First-principles data

amorphous InGaZnO4 of low density (5.24 g/cm³), Zn atom (bonded to 4 O; 2.74 Å from the defect) at interstitial H (charge +1; as a hydroxyl; nearest metals In at 2.6 Å, Zn at 2.7 Å, Zn at 2.7 Å, Zn at 2.7 Å and Ga at 3.3 Å) | LAK on r2SCAN geometries (remark: such values missed their lab check; a learned potential made the glass) | ⁶⁷Zn quadrupole coupling constant (C_Q) 30.5 MHz